DFT results

K₂GeSe₃ in P2₁/c, no. 14 was studied in r²SCAN+rVV10, where its bulk modulus K equals 15 GPa.
Within r2SCAN meta-GGA, Mg₃Pt₃Au₂B in P6̄2m, no. 189 is found to have a shear modulus of elasticity of 42 GPa and a modulus of elasticity in tension of 115 GPa.
YNb₃O₆ in P6₃22, no. 182 was studied in HSE06 hybrid DFT, where its computed E_gap equals 2.2 eV.
Within r2SCAN meta-GGA, the (101) surface of CoRuP2 in P21/m (no spin) is found to have a WF of 5.3 eV.
The (010) surface of Sc5Os4Ga in Cmmm was studied in r2SCAN meta-GGA, where its γ_surf equals 1.7 J m-2.
Within DFT (PBEsol), LiCo₂Ni₆Ga₉As₂ in P2/m, no. 10 is found to have a crystal density of 7.75 g cm⁻³, an E_hull (compound itself excluded from the hull) of 81 meV atom⁻¹ and a DOS at the Fermi level of 0.32 per eV per atom.
AgCuAl₂S₄ in I4̄, no. 82 was studied in HSE06 hybrid DFT, where its computed smallest direct band-gap energy Eg,dir equals 3.04 eV, its computed SOC-corrected band gap equals 3.03 eV, its crystal density equals 3.67 g cm⁻³ and its E_hull (compound itself excluded from the hull) equals 13 meV atom⁻¹.
Within r²SCAN+rVV10, Ca2BiI in P-6m2 is found to have a computed E_gap of 0.9 eV.
Within r2SCAN meta-GGA, Ca₄La₄IrPd₃₁Al₈ in Pmmm, no. 47 is found to have a crystal density of 9.20 g cm⁻³, an E_hull (compound itself excluded from the hull) of 54 meV atom⁻¹, a cohesive energy per atom of 4.68 eV/atom and a DOS at the Fermi level of 0.36 per eV per atom.
Ag₂Nb₁₃S₂₄ in P3m1, no. 156 was studied in r2SCAN meta-GGA, where its largest local moment equals 0.88 μB, its saturation magnetic polarisation Js equals 0.00 T, its magnitude of the spin polarization at the Fermi level equals 0.00 % and its magnetic energy difference ΔE = E_other − EFM (lowest-energy other order) equals -63 meV per magnetic atom.
Within r2SCAN meta-GGA, Bi₂MgS₄(100) surface in Pnma, no. 62 is found to have a γ_surf of 0.3 J m-2.
ZnP2I in P21/c was studied in HSE06 hybrid DFT, where its computed smallest direct band-gap energy Eg,dir equals 2.30 eV.
YPt₂GaSi in P4/nmm, no. 129 was studied in r2SCAN meta-GGA, where its net magnetic moment μ equals 0.0 μB per atom.
Within r2SCAN meta-GGA, Zn₂SnS₄ in I4̄, no. 82 is found to have a shear modulus of elasticity of 26 GPa and a modulus of elasticity in tension of 65 GPa.
Within r²SCAN+U, the (001) surface of KCr2O4 in P21/m is found to have a WF of 1.4 eV.
Within r2SCAN meta-GGA, IrPO₄(111) surface in Cmcm, no. 63 is found to have a WF of 7.0 eV.